Task: estimate the r2SCAN+rVV10 result for Mg_n (n = 5) on O-precovered Ru(0001) (¼ ML O in hcp hollows, 2×2 periodicity) (lowest flat-lying form) (remark: the slab's magnetism may be an artefact).
Answer: minimum Mg–Mg distance within the cluster 2.92 Å, minimum distance to surface O atoms 1.96 Å, qB(cluster) 6.02 e, cluster net spin magnetic moment from Hirshfeld analysis 0.0 Bohr magnetons and cluster–support adhesion energy, E_adh (gas-phase cluster fixed in the adsorbed geometry as reference, positive for binding) 10.95 eV

Q: What does DFT (PBEsol) give for 4-atom Mg cluster on the Ti(0001) surface (lowest flat-lying form) (remark: the program warned about an electronic state; the slab's magnetism may be an artefact)?
A: The minimum Mg–Mg distance within the cluster is 3.24 Å, the minimum distance to surface Ti atoms is 2.67 Å, the cluster net spin magnetic moment from Hirshfeld analysis is 0.0 Bohr magnetons and the cluster–support adhesion energy, E_adh (gas-phase cluster fixed in the adsorbed geometry as reference, positive for binding) is 7.74 eV.

Task: estimate the r2SCAN+rVV10 result for Mg_5/h-BN monolayer (lowest flat-lying form).
Answer: minimum Mg–Mg distance within the cluster 3.20 Å, minimum distance to surface N atoms 3.56 Å, qB(cluster) 0.21 e, cluster net spin magnetic moment from Hirshfeld analysis 0.0 Bohr magnetons and cluster–support adhesion energy, E_adh (gas-phase cluster fixed in the adsorbed geometry as reference, positive for binding) 0.73 eV

Task: estimate the r2SCAN+rVV10 result for Mg_4 on Si(111):CH3, one CH3 per outermost Si atom (lowest heaped or upright form).
Answer: minimum Mg–Mg distance within the cluster 3.04 Å, minimum distance to surface H atoms 3.53 Å, qB(cluster) 0.10 e, cluster net spin magnetic moment from Hirshfeld analysis 0.0 Bohr magnetons and cluster–support adhesion energy, E_adh (gas-phase cluster fixed in the adsorbed geometry as reference, positive for binding) 0.32 eV